Computed values

We ran MACE-MPA-0 (machine-learned potential) on BaZrO3 [R-3, no. 148] and found that its E_f is -3.29 eV atom⁻¹. Measurements on BaZrO3 (Pm-3m) find a formation enthalpy of -1779.5 kJ/mol (298 K). We ran MS-PBEl on BaZn2GaGe [I-4m2, no. 119] and found that its E_f is -0.34 eV atom⁻¹. We ran PBEsol on CsRb2K3TeS2Se3 [P1, no. 1] and found that its E_f is -0.91 eV atom⁻¹. When ordered Hg0.25Zn0.75Te [Cm, no. 8] is calculated with HSE06, the E_f is -0.52 eV atom⁻¹. We ran r²SCAN+rVV10 on MgAuCuSn [F-43m, no. 216] and found that its E_f is -0.12 eV atom⁻¹. We ran r²SCAN-L on PdCuZn [I4mm, no. 107] and found that its E_f is -0.27 eV atom⁻¹. When KZnSb [P63/mmc, no. 194] is calculated with LDA, the E_f is -0.39 eV atom⁻¹. When Sc2O [P63mc, no. 186] is calculated with WC (remark: doubtful: it includes the strain energy of another functional's geometry), the E_f is -2.11 eV atom⁻¹. We ran r²SCAN+D3(BJ) on SbAsTe3 [C2/m, no. 12] and found that its E_f is -0.05 eV atom⁻¹. When LiCaZnF6 [P312] is calculated with HSE06, the E_f is -2.69 eV atom⁻¹. We ran LDA on GaAl3InBAs6 [Cm, no. 8] (remark: doubtful: it includes the strain energy of another functional's geometry) and found that its E_f is -0.21 eV atom⁻¹. We ran r²SCAN+SOC on InAl3N2P2 [Cm, no. 8] (remark: doubtful: it includes the strain energy of another functional's geometry) and found that its E_f is -0.58 eV atom⁻¹. We ran r²SCAN on Na2InAlSe4 [I-4, no. 82] and found that its E_f is -1.12 eV atom⁻¹. We ran r²SCAN on VPbO2 [R-3m, no. 166] and found that its E_f is -1.84 eV atom⁻¹. We ran PBEsol on Heusler ZrPd2Al [Fm-3m] and found that its E_f is -0.82 eV atom⁻¹. When Zr2TiSSe5 [Cm, no. 8] is calculated with BEEF-vdW, the E_f is -1.29 eV atom⁻¹. We ran MACE-MPA-0 (machine-learned potential) on Ba2PtAl2 [R-3m] and found that its E_f is -0.58 eV atom⁻¹. We ran MACE-MPA-0 (machine-learned potential) on MoRu3 [P63/mmc, no. 194] and found that its E_f is -0.06 eV atom⁻¹. When SrScAs [P4/nmm, no. 129] is calculated with PBEsol, the E_f is -0.93 eV atom⁻¹. When ordered AlP0.4Sb0.6 [I-4m2, no. 119] is calculated with r²SCAN, the E_f is -0.39 eV atom⁻¹. We ran SCAN on fergusonite LuTaO4 [C2/c, no. 15] (remark: doubtful: it includes the strain energy of another functional's geometry) and found that its E_f is -3.55 eV atom⁻¹. When Ti2PtPdCu2Al2 [P-4m2, no. 115] is calculated with PBEsol, the E_f is -0.64 eV atom⁻¹. When stannite Ag2CdSnS4 is calculated with PBEsol, the E_f is -0.36 eV atom⁻¹. As measured, Ag2CdSnS4 (phase not stated) has a formation enthalpy of -383.3 kJ/mol, or -0.4966 eV/atom (298 K). We ran r²SCAN-L on MgRuAl [Pmmm] and found that its E_f is -0.35 eV atom⁻¹. We ran LDA on SnPbSeTe [Pmn21] and found that its E_f is -0.33 eV atom⁻¹. When Na3LiZn2Ge2Se8 [P1, no. 1] is calculated with PBEsol, the E_f is -0.69 eV atom⁻¹. When HfTiMnNi [P4mm] is calculated with RPA@r²SCAN, the E_f is -0.30 eV atom⁻¹. We ran HSE06 on HfGeP [P4/nmm, no. 129] and found that its E_f is -0.78 eV atom⁻¹. When Ti3V3C4Si2 [P3m1, no. 156] is calculated with PBEsol, the E_f is -0.77 eV atom⁻¹. We ran PET-OMat-S (machine-learned potential) on SrCa3Pt6Cu2 [R3m, no. 160] and found that its E_f is -0.80 eV atom⁻¹. When YTiS [P4/nmm, no. 129] is calculated with rSCAN (remark: doubtful: it includes the strain energy of another functional's geometry), the E_f is -1.42 eV atom⁻¹. We ran r²SCAN on Rb2SrSe2O8 [R-3m] and found that its E_f is -1.70 eV atom⁻¹.